Simulation summary

crystal, case, theory, remark, result
"In-Ga-Zn oxide (amorphous, 1:1:4 metal atomic ratio)", "Zn atom (bonded to 4 O; 3.24 Å from the defect) at an O vacancy (charge +2; the missing O was bonded to 1 In, 1 Ga and 2 Zn; nearest metals Zn at 2.1 Å, Zn at 2.3 Å, Ga at 2.3 Å, In at 2.6 Å and Ga at 2.9 Å)", LAK on r2SCAN geometries, such values missed their lab check; a learned potential made the glass, quadrupole coupling C_Q of ⁶⁷Zn -10.8 MHz
amorphous indium zinc oxide with an atomic In:Zn ratio of 1:2, "Zn atom (bonded to 4 O; 3.15 Å from the defect) at interstitial H (charge -1; as a hydroxyl; nearest metals Zn at 2.4 Å, Zn at 2.5 Å, Zn at 2.5 Å, Zn at 2.5 Å and In at 3.1 Å)", LAK on r2SCAN geometries, "such values missed their lab check; a learned potential made the glass; it may ionize in a larger cell; metals trap two of the electrons, and in HSE06 such forms are almost never as stable as charge +1; includes a lasting rearrangement of the glass", quadrupole coupling C_Q of ⁶⁷Zn -14.4 MHz
amorphous gallium zinc oxide with an atomic Ga:Zn ratio of 1:1, "Zn atom (bonded to 4 O; 3.84 Å from the defect) at an O vacancy (charge +2; the missing O was bonded to 3 Ga; nearest metals Ga at 1.8 Å, Ga at 1.8 Å, Ga at 2.3 Å, Zn at 3.3 Å and Zn at 3.4 Å)", LAK on r2SCAN geometries, such values missed their lab check; a learned potential made the glass; includes a lasting rearrangement of the glass, quadrupole coupling C_Q of ⁶⁷Zn 30.1 MHz
amorphous indium zinc oxide with an atomic In:Zn ratio of 5:1, "Zn atom (bonded to 4 O; 3.69 Å from the defect) at an O vacancy (charge +2; the missing O was bonded to 4 In; nearest metals In at 2.4 Å, In at 2.4 Å, In at 2.5 Å, In at 2.6 Å and Zn at 3.7 Å)", LAK on r2SCAN geometries, "such values missed their lab check; a learned potential made the glass; the sign means little, as η is near 1", quadrupole coupling C_Q of ⁶⁷Zn 15.7 MHz
amorphous In-Zn oxide (In:Zn = 1:3), "Zn atom (bonded to 4 O; 3.36 Å from the defect) at an O vacancy holding one H (charge +1; as H on metal; the missing O was bonded to 4 Zn; nearest metals Zn at 1.9 Å, Zn at 2.0 Å, Zn at 2.1 Å, Zn at 2.7 Å and Zn at 3.4 Å)", LAK on r2SCAN geometries, such values missed their lab check; a learned potential made the glass, quadrupole coupling C_Q of ⁶⁷Zn 32.1 MHz
"In-Ga-Zn oxide (amorphous, 4:1:1 metal atomic ratio)", "Zn atom (bonded to 4 O; 3.59 Å from the defect) at an O vacancy with one H 3.7 Å away (charge -1; as H on metal; the missing O was bonded to 4 In; the metals nearest to the vacant site are Ga at 1.7 Å, In at 1.7 Å, In at 1.8 Å, In at 3.2 Å and Zn at 3.6 Å)", r2SCAN, "such values missed their lab check; a learned potential made the glass; it may ionize in a larger cell; metals trap two of the electrons, and in HSE06 such forms are almost never as stable as charge +1", quadrupole coupling C_Q of ⁶⁷Zn -36.1 MHz; field-gradient asymmetry η 0.86
amorphous indium zinc oxide with an atomic In:Zn ratio of 1:5, "Zn atom (neighbours O at 1.92, 1.94 and 1.95 Å; H at 1.71 Å; nearest metal Zn at 2.92 Å; 1.71 Å from the defect) at interstitial H (charge -1; as H on metal; nearest metals Zn at 1.7 Å, Zn at 1.7 Å, Zn at 1.7 Å, Zn at 3.3 Å and Zn at 3.4 Å)", r2SCAN, "such values missed their lab check; a learned potential made the glass; usually not the lowest form at this charge; the sign means little, as η is near 1", quadrupole coupling C_Q of ⁶⁷Zn 21.1 MHz; field-gradient asymmetry η 0.90
"In-Ga-Zn oxide (amorphous, 1:1:2 metal atomic ratio)", "Zn atom (bonded to 4 O; 3.29 Å from the defect) at interstitial H (charge -1; as a hydroxyl; nearest metals Zn at 2.4 Å, Zn at 2.5 Å, Zn at 2.6 Å, Zn at 2.7 Å and In at 2.8 Å)", HSE06 on r2SCAN geometries, "such values missed their lab check; a learned potential made the glass; it may ionize in a larger cell; metals trap two of the electrons, and in HSE06 such forms are almost never as stable as charge +1", quadrupole coupling C_Q of ⁶⁷Zn -21.4 MHz
amorphous indium zinc oxide with an atomic In:Zn ratio of 1:1, "Zn atom (bonded to 4 O at 1.92 to 2.01 Å), pristine, quenched model 6", r2SCAN with semicore states, such values missed their lab check; a learned potential made the glass, quadrupole coupling C_Q of ⁶⁷Zn 20.4 MHz
"In-Ga-Zn oxide (amorphous, 2:1:3 metal atomic ratio)", "Zn atom (bonded to 5 O; to 4 O without the defect; 3.44 Å from the defect) at interstitial H (charge -1; as H on metal; nearest metals Ga at 1.6 Å, In at 1.9 Å, Zn at 2.7 Å, Zn at 3.0 Å and Ga at 3.2 Å)", r2SCAN, such values missed their lab check; a learned potential made the glass; usually not the lowest form at this charge, quadrupole coupling C_Q of ⁶⁷Zn 13.5 MHz; field-gradient asymmetry η 0.78
amorphous Ga-Zn oxide (Ga:Zn = 1:5), "Zn atom (bonded to 3 O; to 4 O without the defect; 3.06 Å from the defect) at an O vacancy holding two H (charge 0; as two H on metals; the missing O was bonded to 2 Ga and 1 Zn; nearest metals Ga at 1.8 Å, Zn at 2.0 Å, Ga at 2.8 Å, Zn at 3.2 Å and Zn at 3.3 Å)", HSE06 on r2SCAN geometries, such values missed their lab check; a learned potential made the glass; includes a lasting rearrangement of the glass, quadrupole coupling C_Q of ⁶⁷Zn 51.1 MHz
amorphous gallium zinc oxide with an atomic Ga:Zn ratio of 1:2, "Zn atom (bonded to 4 O at 1.93 to 2.01 Å), pristine, quenched model 6", LAK on r2SCAN geometries, such values missed their lab check; a learned potential made the glass, quadrupole coupling C_Q of ⁶⁷Zn 7.4 MHz
"In-Ga-Zn oxide (amorphous, 1:3:6 metal atomic ratio)", "Zn atom (neighbours O at 1.94, 1.98 and 1.98 Å; H at 1.62 Å; nearest metal Zn at 2.78 Å; 1.62 Å from the defect) at an O vacancy holding one H (charge -1; as H on metal; the missing O was bonded to 1 Ga and 3 Zn; nearest metals Zn at 1.7 Å, Ga at 1.8 Å, Zn at 2.1 Å, Zn at 2.1 Å and Ga at 3.4 Å)", r2SCAN, "such values missed their lab check; a learned potential made the glass; it may ionize in a larger cell; metals trap two of the electrons, and in HSE06 such forms are almost never as stable as charge +1", quadrupole coupling C_Q of ⁶⁷Zn 13.3 MHz; field-gradient asymmetry η 0.34
"In-Ga-Zn oxide (amorphous, 2:3:1 metal atomic ratio)", "Zn atom (bonded to 4 O; 3.79 Å from the defect) at an O vacancy (charge 0; the missing O was bonded to 2 In and 2 Ga; nearest metals Ga at 1.7 Å, In at 1.9 Å, Ga at 2.6 Å, In at 2.7 Å and Ga at 3.6 Å)", r2SCAN, such values missed their lab check; a learned potential made the glass, quadrupole coupling C_Q of ⁶⁷Zn 21.0 MHz; field-gradient asymmetry η 0.71
amorphous Ga-Zn oxide (Ga:Zn = 5:1), "Zn atom (bonded to 5 O; to 4 O without the defect; 2.50 Å from the defect) at interstitial H (charge -1; as a hydroxyl; nearest metals Zn at 2.5 Å, Ga at 2.5 Å, Ga at 2.6 Å, Ga at 2.6 Å and Ga at 2.8 Å)", LAK on r2SCAN geometries, such values missed their lab check; a learned potential made the glass; metals trap two of the electrons, quadrupole coupling C_Q of ⁶⁷Zn 19.7 MHz
"In-Ga-Zn oxide (amorphous, 1:3:2 metal atomic ratio)", "Zn atom (bonded to 4 O and 1 H; to 4 O without the defect; 1.81 Å from the defect) at interstitial H (charge -1; as H on metal; nearest metals Ga at 1.8 Å, Zn at 1.8 Å, Zn at 2.8 Å, In at 2.9 Å and Ga at 3.1 Å)", LAK on r2SCAN geometries, such values missed their lab check; a learned potential made the glass; usually not the lowest form at this charge, quadrupole coupling C_Q of ⁶⁷Zn -9.2 MHz